Simulation summary

crystal  symmetry  case  method  result
SnV7  I4/mmm  (100) facet, thickness t = 10.6 Å  HSE12s  average DOS within approximately ±0.2 eV of the Fermi level 0.786 states/eV per atom
TiPd3Zn2  P4/mmm  (110) surface, 8.1 Å film  AM05  average DOS within approximately ±0.2 eV of the Fermi level 0.795 states/eV per atom; near-E_F spin polarization 9.07 %; largest single-site spin moment (m_max) 0.459 μB
Cu4Y  I4/mmm  (001) facet, thickness t = 8.9 Å  HISS  average DOS within approximately ±0.2 eV of the Fermi level 0.467 states/eV per atom
MnSiSr  -  (100) surface slab, roughly 10 angstroms thick, using the ordered phase's crystallographic axes  HSE06  average DOS within approximately ±0.2 eV of the Fermi level 0.323 states/eV per atom; near-E_F spin polarization -2.02 %; largest single-site spin moment (m_max) 3.522 μB
N4NbTa2Zr  P4mm  (110) facet, thickness t = 8.8 Å  r2SCAN  average DOS within approximately ±0.2 eV of the Fermi level 0.356 states/eV per atom
Y3Sb2Se  P-3m1  (11-20) surface, 6.4 Å film  r²SCAN+D3(BJ)-ATM  average DOS within approximately ±0.2 eV of the Fermi level 0.450 states/eV per atom
AlRu2Ti  P4/mmm  (110) facet, thickness t = 6.4 Å  PBEsol  average DOS within approximately ±0.2 eV of the Fermi level 0.874 states/eV per atom
MnFe2PdNi2  P4mm  (110) surface, 3.7 Å film  r2SCAN  average DOS within approximately ±0.2 eV of the Fermi level 0.714 states/eV per atom; largest single-site spin moment (m_max) 4.130 μB